We ran r2SCAN+rVV10 on SiH2(NEt2)2 adsorbed on hydroxylated bixbyite Y2O3(111), with 3.1 bridging OH per nm² (coverage 0.52 per nm², intact) and found that its minimum N-Y distance between adsorbate N and surface Y is 2.80 Å, its minimum H-Y distance between adsorbate H and surface Y is 2.35 Å, its minimum Si-O distance between adsorbate Si and surface O is 1.70 Å, its largest Δr(Si–N) upon adsorption is 0.132 Å, its largest Δr(Si–H) upon adsorption is 0.093 Å and its largest Δr(C–N) upon adsorption is 0.015 Å.